DFT results

Calculations on KLiSeCl6 (space group P312) with r2SCAN+SOC yield a magnitude of the valence-band spin splitting of 25 meV and a conduction band spin-splitting energy of 210 meV.

With r2SCAN+SOC, we obtain for C18H10Cl2N2O2 (space group P-1) a magnitude of the valence-band spin splitting of 0.00 meV, a valence-band spin-splitting coefficient α of 0.00 eV Å, a conduction band spin-splitting energy of 0.00 meV and a SOC-induced spin-splitting parameter α (conduction band) of 0.00 eV Å.